tetragonal MnFeTe2 (manganese iron telluride) (space group P-4m2) by DFT-r2SCAN -> total magnetic moment per atom 0.00 μB/atom
orthorhombic gadolinium ditelluride (GdTe2) (space group Pbcm) by DFT-r2SCAN -> total magnetic moment per atom 0.00 μB/atom
orthorhombic NaAgLuF5 (sodium silver lutetium fluoride) (space group C2221) by DFT-r2SCAN -> total magnetic moment per atom 0.00 μB/atom
orthorhombic ScMo2Fe6Ga4 intermetallic (space group Immm) by DFT-r2SCAN -> total magnetic moment per atom 0.00 μB/atom
rhombohedral TlGdS2 (thallium gadolinium sulfide) (space group R-3m) by r2SCAN+rVV10 -> total magnetic moment per atom 0.00 μB/atom
trigonal Zr2PTe2 (space group P-3m1) by r2SCAN+rVV10 -> total magnetic moment per atom 0.00 μB/atom
Lu2Fe2Ga11 (space group I4/mmm) by DFT-r2SCAN -> total magnetic moment per atom 0.00 μB/atom
orthorhombic LiGaF4 (lithium gallium fluoride) (space group C2221) by DFT-PBE -> total magnetic moment per atom 0.00 μB/atom
orthorhombic TlAuSe (thallium gold selenide) (space group Pmma) by DFT-PBEsol -> total magnetic moment per atom 0.00 μB/atom
hexagonal Na2AgNbO2 (sodium silver niobium oxide) (space group P-6m2) by DFT-r2SCAN -> total magnetic moment per atom 0.00 μB/atom
monoclinic EuNBr (space group C2/m) by DFT-r2SCAN -> total magnetic moment per atom 0.00 μB/atom
Lu3Os4Ge2 (space group P-62m) by DFT-r2SCAN -> total magnetic moment per atom 0.00 μB/atom